PBEsol predicts that AlAs2Ga4N3 (#1) has a Vickers hardness (empirical estimate) of 10.19 GPa, a longitudinal speed of sound in a polycrystal of 6.183 km/s, a transverse speed of sound in a polycrystal of 3.493 km/s and an elastic Debye temperature of 469.6 K.

PBEsol predicts that GaAl3SbPAs2 (Amm2) has a Vickers hardness (empirical estimate) of 5.787 GPa, a longitudinal speed of sound in a polycrystal of 5.489 km/s, a transverse speed of sound in a polycrystal of 3.101 km/s and an elastic Debye temperature of 358.0 K.

PBEsol gives Al2AsGa4P5 (#1) a Vickers hardness (empirical estimate) of 7.371 GPa, a longitudinal speed of sound in a polycrystal of 6.260 km/s, a transverse speed of sound in a polycrystal of 3.596 km/s and an elastic Debye temperature of 433.6 K.

PBEsol predicts that Al2AsB4P3Sb2 (#8) has a Vickers hardness (empirical estimate) of 11.06 GPa, a longitudinal speed of sound in a polycrystal of 6.977 km/s, a transverse speed of sound in a polycrystal of 4.199 km/s and an elastic Debye temperature of 538.3 K.